compound & space group & method & result \\
\hline
orthorhombic RbKAgBi & Amm2 & r2SCAN+rVV10 & electron effective mass 0.23 m0 \\
orthorhombic Ca$_2$LaAu & Pnma & r²SCAN & product of resistivity and electron mean free path along the least favourable axis 40.7 ×10⁻¹⁶ Ω m²; current spin polarization 17 % \\
orthorhombic ZrPd$_6$Zn$_5$ & Cmmm & r²SCAN & unscreened Drude plasma energy 4.29 eV; lowest unscreened intraband plasma energy over electric-field directions 2.71 eV; lowest plasmon energy ħω_pl 11.58 eV; −ε′/ε″ (633 nm) 0.03; fraction of incident sunlight absorbed by an opaque specimen 41 %; fraction of daylight transmitted by a 10-nm-thick film 22 % \\
hexagonal Hf$_2$Mn$_3$Ge & P6$_3$/mmc & r²SCAN & Mn–Mn nearest-neighbor distance 2.53 angstrom; minimum Mn–Ge interatomic distance 2.57 angstrom; minimum Hf–Mn interatomic distance 2.90 angstrom \\
tetragonal K$_2$MgB$_4$N$_4$H$_{20}$ & I4$_1$/a & r²SCAN & m$_n$* parallel to the (001) plane 1.3 m0; electron effective mass along the c axis 0.81 m0 \\
orthorhombic YZnTe$_2$ & Amm2 & r2SCAN+rVV10 & 4d orbital population per Y atom (occupied states) 2.2; 3d orbital population per Zn atom (occupied states) 10; occupied Zn 3d band centre relative to E$_F$ -7.53 eV; 5s orbital population per Te atom (occupied states) 1.8; occupied Te 5s band centre relative to E$_F$ -11.76 eV; 5p orbital population per Te atom (occupied states) 4.7 \\
tetragonal ScPt$_2$ & I4$_1$/amd & r²SCAN & E$_{form}$ -1.22 eV/atom \\
orthorhombic MgZr$_5$Rh$_6$ & Immm & r²SCAN & interband contribution to ε$_2$ at 3 eV 14; interband contribution to ε$_2$ at 5 eV 13 \\